Calculated properties

Task: estimate the transition-state theory on optB88-vdW//r²SCAN+rVV10 result for the reaction Hf(MeCp)2Me(OMe) → Hf(MeCp)2(OMe)* + Me* (Hf(MeCp)2Me(OMe) = methoxo(methyl)bis(methylcyclopentadienyl)hafnium) on bare noncrystalline HfO2 (at a gas pressure of 10 Pa, in a 1.19 nm² simulation cell) (remark: r2SCAN+rVV10 missed its lab check on sticking probabilities; crowded by its periodic images; no saddle was found; one patch of a glass that a learned potential made; the adsorbed molecule has a nearly broken bond; the product can fall back, so it assumes a further step that takes 1 s).
Answer: log10 of the net rate per site in s⁻¹, ignoring competing reactions (150 °C) 4.1, log10 of the net rate per site in s⁻¹, ignoring competing reactions (250 °C) 4.1, log10 of the net rate per site in s⁻¹, ignoring competing reactions (350 °C) 3.8 and log10 of the net rate per site in s⁻¹, ignoring competing reactions (450 °C) 1.3